formula & symmetry & case & functional & remark & principal ¹⁹F hyperfine value (smallest in size) [MHz] & principal ¹⁹F hyperfine value (middle in size) [MHz] & principal ¹⁹F hyperfine value (largest in size) [MHz] & core-polarization part of the isotropic ¹⁹F hyperfine coupling [MHz] \\
\hline
4H-SiC & P63mc & F on C's site next to interstitial F, 4H polytype, charge +1, spin 1/2, on the quasi-cubic site of C, about C1 symmetry, nucleus: F with 2 Si at 1.76 to 1.80 Å, part of the defect, 2.95 Å from the atom with the most spin & HSE06 & probably depends on the cell's size; in a test radical the isotropic part was over 25% off the all-electron value & 878 & 897 & 909 & 22.6 \\